Simulation summary

clean Pt(111) surface, one impact of a neutral 6.8 eV Xe atom, polar angle of incidence 45°, impact parameters of 1.09 Å and 1.00 Å with respect to two first-layer Pt atoms, surface temperature 0 K, depth counted downward from the top host atom; r²SCAN molecular dynamics (remark: one trajectory, not a mean); kinetic energy (KE) of the substrate atoms at a simulation time of 352.1 fs: 1.53 eV; kinetic energy (KE) of the substrate atoms at a simulation time of 394.1 fs: 1.31 eV